Computed values

We ran HSE on ScGe2SbTe5 (space group P3m1) (at 2 GPa) and found that its computed minimum direct band gap is 0.526 eV and its reciprocal of the direction-averaged inverse hole effective mass is 0.090 m₀.
We ran r²SCAN+D3(BJ) on calcium lanthanum silver selenide (Ca2LaAgSe4) (space group Cmmm, #65) (remark: doubtful: it includes the strain energy of another functional's geometry) and found that its ΔH_f is -1.88 eV atom⁻¹.
When molybdenum arsenide (Mo2As3) (space group C2/m, #12) is calculated with DFT-LDA, the electronic DOS in a window of about ±0.2 eV centered on the Fermi energy is 0.420 states/eV per atom.
When CaMoO4 (space group I41/a) (at 16 GPa) is calculated with HSE06+BSE, the E_b (lowest direct exciton) is 1.353 eV, the lowest bright exciton energy is 3.844 eV and the refractive index at 589 nm including excitonic effects is 2.136. In experiments on CaMoO4 (I41/a) at ambient pressure, the refractive index is 1.97.
When delafossite silver indium oxide (space group R-3m, #166) (-3% biaxial strain parallel to (11-20)) is calculated with GGA-PBEsol (remark: doubtful), the reciprocal of the direction-averaged inverse hole effective mass is 0.772 m₀.
When V3Mn4Ga intermetallic (space group R-3m, #166) (in the V3Mn4Si lattice) is calculated with GGA-PBEsol, the magnetic moment per atom is 0.23 μ_B/atom.
When AgCuIn (space group P-6m2) (at 9 GPa) is calculated with r²SCAN, the volume per atom is 15.9 A^3/atom.
We ran PET-MAD-S 1.6 (machine-learned potential) on Bi3O4At (space group P4/mmm, #123) (remark: without LO-TO splitting) and found that its highest-frequency Γ mode without LO–TO splitting is 465 cm-1.